{"compound": "bare Ru(0001)", "system": "Zr atom (bonded to 3 N and 5 C) of intact adsorbed ZrCp(NMe2)3, coverage 0.99 per nm²", "method": "RPBE ΔSCF on r²SCAN+rVV10 geometries", "remark": "its lab check passed, but had no case like this; its calibration, in a metal, may not carry over; less sure for a transition metal in a compound", "Zr 3d5/2 core-level binding energy (CLBE, Fermi-level reference, aligned to one measured peak) [eV]": 180.34}
{"compound": "short-circuited SrRuO3/PbTiO3/SrRuO3 (001) capacitor with a tetragonal P4mm film and SrO-terminated electrodes", "system": "17 cation planes thick, ending in TiO2, cubic perovskite SrRuO3 strained to fit the film, abrupt single-domain model, with Zr in place of all the outermost cations at its top interface, polarized away from the top interface, planes counted from the interface that the polarization points away from", "method": "r²SCAN+rVV10", "remark": "not checked against measurements", "mean Bader charge per cation in cation plane 7 [e]": 2.31, "mean Bader charge per cation in cation plane 8 [e]": 1.43, "mean Bader charge per cation in cation plane 9 [e]": 2.31, "mean Bader charge per cation in cation plane 10 [e]": 1.43, "mean Bader charge per cation in cation plane 11 [e]": 2.31, "mean Bader charge per cation in cation plane 12 [e]": 1.43}
{"compound": "3C-SiC (F-43m) with Ga on 3.12% of the C sites (1.5×10²¹ cm⁻³)", "system": "periodic array of neutral dopants, at the undoped r2SCAN lattice, no spin-orbit coupling", "method": "LAK on r²SCAN geometries", "remark": "not checked against measurements", "band velocity relative to the undoped band's (corrected for the array's band folding, valence band, at the level that one hole per dopant would reach)": 0.95, "percentage of spectral weight left in the unfolded valence band at the level reached if each dopant contributed one hole [%]": 64, "share of the band on Ga (valence band, at the level that one hole per dopant would reach) [%]": 1.2, "share of the band on the replaced atom before doping (valence band, at the level that one hole per dopant would reach) [%]": 2.3}
{"compound": "reaction B2* → 2 B* on Si-terminated C54-TiSi2(111)", "method": "harmonic transition-state theory on rev-vdW-DF2", "remark": "this method missed its lab check on barriers; the surface itself rearranges; the saddle has no imaginary mode on a rigid slab; the barrier may be too low, as DFT didn't follow the whole path", "log10 of the backward rate constant in site⁻¹ s⁻¹ at 300 °C and unit coverages": 1.9}
{"compound": "bare Mo(110) substrate", "system": "ordered monolayer of the carboxylic acid C13H23F3O2 (R-COOH → RCOO* + ½ H2, R = 12,12,12-trifluorododecyl), surface density 4.09 molecules per nm², 2 in each cell", "method": "rev-vdW-DF2", "remark": "a carboxylate has bent over, and binds through its carbon too", "count of tail torsion angles in the gauche state [per cell]": 0, "average number of bonds to the surface [per molecule]": 6, "average distance from the adsorbate's O to the surface Mo atoms it is bonded to [angstrom]": 2.18, "average distance from the adsorbate's C to the surface Mo atoms it is bonded to [angstrom]": 2.44}
{"compound": "reduced-density amorphous InGaZnO4 (ρ = 5.24 g cm⁻³)", "system": "O atom (neighbours Ga at 1.83 Å (which has 4 O), Zn at 1.90 Å (3 O), In at 2.07 Å (6 O); 2.95 Å from the defect) at an O vacancy holding one H (charge -1; as H on metal; the missing O was bonded to 2 Ga and 2 Zn; nearest metals Ga at 1.8 Å, Zn at 2.5 Å, Ga at 2.9 Å, In at 3.3 Å and Zn at 3.5 Å)", "method": "DFT-r2SCAN", "remark": "such values missed their lab check; a learned potential made the glass; it may ionize in a larger cell; metals trap two of the electrons, and in HSE06 such forms are almost never as stable as charge +1; includes a lasting rearrangement of the glass", "oxygen-17 quadrupolar coupling C_Q [MHz]": 4.15, "EFG asymmetry parameter η": 0.47}
{"compound": "cobalt disilicide", "space_group": "Fm-3m, No. 225", "system": "free-standing 1.23 nm thick (111) film, atomic layers: 12, termination: Si on Co (both surfaces), as-cut outer layer spacing: 0.77 Å, adsorbate: O (ordered, top surface), coverage: 8.2 atoms/nm², temperature: 300 K, current direction: [10-1]", "method": "DFT-r2SCAN", "remark": "not checked against measurements", "width-normalized ballistic conductance [G₀/nm]": 13.0, "ballistic conductance normalised to cross-sectional area [×10¹⁵ S/m²]": 0.820, "ballistic conductance per area normalized to the bulk value": 1.03, "σ/σ_bulk (same constant τ)": 0.746, "ballistic conductance relative to the clean film along the same crystal direction": 0.958}
{"compound": "HCOOH on a-Al2O3 with 7.2 F per nm²", "system": "molecular adsorption, coverage 0.90 nm⁻²", "method": "HSE06-D3//r²SCAN+rVV10", "remark": "not checked against measurements; one small patch, and a learned potential made the glass; the surface is metastable, as it has a lower form", "adsorption energy, negative when adsorption is favourable [eV]": -1.66}
{"compound": "C2H6 adsorbed on hydroxylated monoclinic HfO2(-111), with 2.3 terminal OH, 2.3 bridging OH and 2.3 H2O per nm²", "system": "coverage 0.76 per nm², intact", "method": "RPBE-D3//r²SCAN+rVV10", "remark": "not checked against measurements", "adsorption energy, negative when adsorption is favourable [eV]": -0.33}
{"compound": "gaseous Ta(O)H(OiPr)2", "system": "name: hydridodiisopropoxooxotantalum", "method": "binary-encounter-Bethe (BEB) theory on Hartree-Fock orbitals with an ωB97M-V threshold", "remark": "not checked against measurements; Hartree-Fock's electronic state may differ from DFT's", "total ionisation cross section σ_ion for 100 eV electrons [Å²]": 23.4, "total ionisation cross section σ_ion for 200 eV electrons [Å²]": 19.2, "total ionisation cross section σ_ion for 500 eV electrons [Å²]": 11.6, "total ionisation cross section σ_ion for 1000 eV electrons [Å²]": 7.09}
{"compound": "ZrSiO4", "space_group": "I41/amd", "system": "vacancy of Zr, charge -3, spin 1/2, about Cs symmetry, nucleus: Zr with 8 O at 2.13 to 2.28 Å, 4.59 Å from the atom with the most spin", "method": "DFT-HSE06", "remark": "this charge is never the stable one; the state is in doubt", "e²qQ/h (⁹¹Zr) [MHz]": -21.2, "EFG asymmetry parameter η": 0.11, "spin-up minus spin-down electron count in the atom's Voronoi cell [electrons]": -0.001, "d contribution to the site's PAW-sphere spin magnetisation [electrons]": -0.001}
{"compound": "Y/Mo co-substituted anatase TiO2 with 2 Y and 1 Mo on the Ti sublattice per 8 f.u.", "system": "relaxed to zero stress, lowest-energy configuration sampled, SG P1", "method": "r²SCAN+rVV10", "remark": "not checked against measurements; the anatase cell is partly reconstructed", "CN_eff(Y)": 6.6, "maximum displacement of yttrium atoms from their ideal sites [angstrom]": 0.75, "average bond length dav of Mo [angstrom]": 1.841, "d_min of Mo bonds [angstrom]": 1.799, "CN_eff(Mo)": 4.9, "maximum displacement of molybdenum atoms from their ideal sites [angstrom]": 0.79}
{"compound": "gas-phase reaction Ni(acac)2 + HF → NiF(acac) + Hacac", "system": "acac: acetylacetonato", "method": "r²SCAN-D4//PBE0-D3(BJ)", "remark": "not checked against measurements; the saddle lies below the separated products; a ground state's spin is unsure; the program warned about an electronic state; the products need a change of spin; the barrier from the reactants' complex may be much higher", "ΔH‡ (298 K), one step, relative to separated reactants [kJ/mol]": 39.2}
{"compound": "Si-N bond scission by aqueous HCl in SiF3-N(SiH3)2 (a model cluster for Si3N4)", "system": "reactants plus 3 explicit H2O, preformed etchant complex conc. 1 M, associative mechanism", "method": "LC-ωPBE-D3(BJ)/SMD//B3LYP-D4", "remark": "this method missed its lab check", "free energy of the pre-reaction complex with respect to the isolated reactants at 25 °C [kJ/mol]": 28.8, "relative Gibbs energy of TS1 (Si-O formation, 25 °C, separated reactants taken as zero) [kJ/mol]": 48.9, "relative free energy ΔG of the adduct IM1 at 25 °C (separated reactants taken as zero) [kJ/mol]": 38.2, "ΔG(separated reactants → TS2) at 25 °C (H transfer) [kJ/mol]": 42.3, "Gibbs free energy of the second intermediate (adduct) relative to the separated reactants at 25 °C [kJ/mol]": 41.1, "TS3 free energy referenced to the free reactants (H transfer, 25 °C) [kJ/mol]": 47.6}
{"compound": "amorphous In-Ga-Zn oxide (In:Ga:Zn = 1:3:6)", "system": "O atom (neighbours Zn at 1.90 Å (which has 4 O), Zn at 2.00 Å (3 O), Zn at 2.02 Å (5 O), In at 2.09 Å (6 O); 3.14 Å from the defect) at an O vacancy (charge +1; the missing O was bonded to 4 Zn; nearest metals Zn at 1.8 Å, Zn at 2.1 Å, Zn at 2.7 Å, Zn at 2.8 Å and Ga at 3.5 Å)", "method": "LAK on r²SCAN geometries", "remark": "a learned potential made the glass; this form is never the stable one in HSE06", "s-like net spin within the atom's PAW radius [electrons]": 0.005, "α minus β p-electron population in the atom's PAW sphere [electrons]": 0.045}
{"compound": "clean tungsten (110) surface", "system": "reaction MoO2Cl2 → MoCl* + O* + O* + Cl* (in which further bonds part too), lateral cell area: 1.13 nm²", "method": "RPBE//r²SCAN+rVV10", "remark": "r2SCAN+rVV10 missed its lab check on barriers; a higher saddle may lie on the way; a lower path may exist; other bonds change too", "apparent activation energy relative to the separated reactants [eV]": -2.38, "maximum barrier from a local minimum on the reaction path [eV]": 0.18}
{"compound": "AlN (wurtzite), Si content 6.25% of cation sites, compensating cation vacancies 2.08% of cation sites", "system": "(0001) film, -1% epitaxial strain, one Al44Si3N48 SQS supercell", "method": "r²SCAN+rVV10", "average Z*_Born(Al) for directions perpendicular to c [e]": 2.54, "mean Z*zz of Al (z ∥ c) [e]": 2.69, "average Z*_Born(Si) for directions perpendicular to c [e]": 3.07, "mean Z*zz of Si (z ∥ c) [e]": 3.16, "average Z*_Born(N) for directions perpendicular to c [e]": -2.52, "mean Z*zz of N (z ∥ c) [e]": -2.66}
{"compound": "Pb2K", "space_group": "P6_3/mmc, No. 194", "system": "cell and coordinates from the r²SCAN meta-GGA", "method": "PBEsol + Boltzmann transport with a constant mean free path", "remark": "the same calculation in r2SCAN missed its lab check", "normal Hall coefficient at 295 K (low field along a, negative for n-type conduction) [×10⁻¹⁰ m³/C]": -2.79, "initial slope dρ_H/dB of the ordinary Hall resistivity at 295 K for B ∥ c (negative if electron-like) [×10⁻¹⁰ m³/C]": 1.83, "directional mean of the ordinary Hall coefficient for ωcτ ≪ 1 at 295 K (RH < 0 for electrons) [×10⁻¹⁰ m³/C]": -1.25}
{"compound": "wurtzite Ga0.75Sc0.25N containing 25 at.% aluminum relative to total cations", "system": "unstressed, disorder represented by a single Ga24Sc12Al12N48 quasirandom cell", "method": "DFT-HSE06", "remark": "not checked against measurements", "thickness-mode electromechanical coupling coefficient kt² [%]": 9.4}
{"compound": "amorphous SiO2 with a free OH surface concentration of 1.4 × 10¹⁴ cm⁻²", "system": "one impact of a neutral 15 eV Ar atom, incident along the normal, aimed at a point 0.1 Å from the highest Si atom, on a line that passes 1.28 Å from O at the top and 1.96 Å from H 0.1 Å above the top, slab at 0 K, depths below the host's highest atom, negative above it", "method": "r²SCAN molecular dynamics", "remark": "one trajectory, not a mean; a learned potential made the glass", "projectile depth at 64.3 fs [angstrom]": -0.93, "projectile depth at 82.3 fs [angstrom]": -1.45, "projectile depth at 100.3 fs [angstrom]": -1.98, "projectile depth at 118.3 fs [angstrom]": -2.51}
{"compound": "silicon atom replacing tellurium in a free-standing 2H-MoTe2 monolayer", "method": "DFT-HSE06", "remark": "a lower bound, as the guest's own compounds aren't counted; not checked against measurements", "energy of formation when neutral, molybdenum-rich, taking silicon from its diamond-structure crystal [eV]": 1.07, "energy of formation when neutral, tellurium-rich, taking silicon from its diamond-structure crystal [eV]": 1.57}
{"compound": "clean copper (111) surface", "system": "reaction HexSH → C6H13S* + H* (by S-H scission; HexSH = hexanethiol), lateral cell area: 0.88 nm²", "method": "optB88-vdW//r²SCAN+rVV10", "remark": "r2SCAN+rVV10 missed its lab check on barriers; crowded by its periodic images", "Ea from the adsorbed state [eV]": 0.54}
{"compound": "reaction Rh(acac)(CO)2* → Rh(acac)(CO)* + CO* on Rh(111) precovered with 5.7 NH per nm²", "system": "1.57 nm² cell, acac: acetylacetonate", "method": "harmonic transition-state theory on r²SCAN+rVV10//rev-vdW-DF2", "remark": "the same calculation in rev-vdW-DF2 missed its lab check on clean surfaces' barriers; the slab's lower magnetic state isn't used; may be too fast, as any rise to the separated fragments isn't counted", "log10 of the forward rate constant in s⁻¹ at 200 °C": 9.9, "log10 of the forward rate constant in s⁻¹ at 300 °C": 10.5, "log10 of the forward rate constant in s⁻¹ at 400 °C": 10.9, "log10 of the reactive sticking coefficient at 300 °C, neglecting site blocking by the layer": 0.0}
{"compound": "N on O's site in amorphous In-Ga-Zn oxide (In:Ga:Zn = 2:1:3)", "system": "at an O site originally bonded to Zn at 1.89 Å, In at 2.05 Å, In at 2.12 Å, Fermi level at the conduction band minimum, against ½N2 and ½O2", "method": "HISS", "remark": "a learned potential made the glass; not checked against measurements, and a related check on crystals missed; a single hole may be bound too weakly; one site in one model", "formation energy at charge 0 [eV]": 4.67}
{"compound": "gaseous Ru(PhEt)(C4H6)⁺", "system": "doublet, cation of: (butadiene)(ethylbenzene)ruthenium", "method": "ωB97X-D3(BJ)", "Ru partial atomic charge (Hirshfeld) [e]": 0.42, "Hirshfeld charge on the ethylbenzene ligand [e]": 0.45, "Hirshfeld charge on the butadiene ligand [e]": 0.13, "Hirshfeld atomic spin population of ruthenium": 0.68, "Hirshfeld spin population on the ethylbenzene ligand": 0.11, "Hirshfeld spin population on the butadiene ligand": 0.21}
{"compound": "gaseous NiCl2(SMe2)⁻", "system": "doublet, anion of: dichloro(dimethyl sulfide)nickel", "method": "ωB97X-D3(BJ)", "energy of zero-point vibrations [eV]": 2.167}
{"compound": "short-circuited NiAl(110)/wurtzite GaN(0001)/NiAl(110) capacitor", "system": "8-cation-plane slab, NiAl of CsCl type strained in plane to fit the ferroelectric, abrupt interfaces, no domain walls, counting from the interface where P points into the film", "method": "r²SCAN+rVV10", "remark": "not checked against measurements", "mean Bader charge per cation in cation plane 7 [e]": 1.61, "mean Bader charge per cation in cation plane 8 [e]": 1.23}
{"compound": "layered hexagonal (held flat) GaN with O on 6.25% of the anion sites and compensating vacancies on 2.08% of the cation sites", "system": "stress-free, Ga47N45O3 cell", "method": "HSE06 on r²SCAN+rVV10 geometries", "remark": "not checked against measurements", "ΔE relative to wurtzite [meV per formula unit]": 452.7}
{"compound": "the reaction cyclo[C(CH)CHCHCHCH]* → cyclo[CCHCHCHCH]* + CH* on Ni-terminated δ-Ni2Si(100) (axes b < a < c)", "method": "harmonic transition-state theory on optB88-vdW//rev-vdW-DF2", "remark": "the same calculation in rev-vdW-DF2 missed its lab check on barriers", "log10 of the forward rate constant in s⁻¹ at 200 °C": -7.8, "log10 of the forward rate constant in s⁻¹ at 300 °C": -4.2, "log10 of the forward rate constant in s⁻¹ at 400 °C": -1.6, "log10 of the backward rate constant in site⁻¹ s⁻¹ at 300 °C and unit coverages": 4.1}
{"compound": "Si(100)-(2×1), with one H on each dimer atom", "system": "etch step (*Si)2(*SiH)SiH + HF(g) + H2O(g) → (*Si)2SiHF + *SiH2 + H2O(g) (HF breaking the Si-Si dimer bond, with H2O as the proton's relay), 1.18 nm² cell", "method": "transition-state theory on ωB97M-V//r²SCAN+rVV10 with a CCSD(T) cluster correction", "remark": "r2SCAN+rVV10 missed its lab check on barriers", "log10(k/s⁻¹) from the adsorbed state at 25 °C": -13.7, "log10(k/s⁻¹) from the adsorbed state at 250 °C": -3.2, "log10(k/s⁻¹) from the adsorbed state at 600 °C": 2.2}
{"compound": "a free-standing (001) film of 6 cation layers cut from polar orthorhombic (Pca21) Hf0.5Zr0.5O2", "system": "polar axis c, Hf and Zr in alternate planes, with 2 NH3 taken up on each face per 26 Å² cell, faces named by its polarization as cut", "method": "PBEsol on r²SCAN+rVV10 geometries", "remark": "not checked against measurements; the film left that phase as it relaxed, and what it became depends on the search", "surface excess energy per unit area relative to the parent crystal and gaseous NH3 at 0 K, averaged over both sides [J/m2]": 0.435, "energy measured from the monoclinic (P21/c) bulk and a reservoir of free NH3 at 0 K [meV per cation]": 175.6}
{"compound": "4H-SiC", "space_group": "P63mc", "system": "Mo on Si's site, on the quasi-cubic site of Si, net spin 1 μB at charge +1 and 2 μB at charge 0", "method": "DD-r²SCAN + one-dimensional multiphonon theory with HSE06 coupling", "remark": "from an extrapolated curve; other routes probably dominate; such values missed their lab check badly, and real capture can be far faster", "direct non-radiative multiphonon capture cross-section for holes at 300 K, defect initially in charge state 0 [cm²]": 1.4e-19}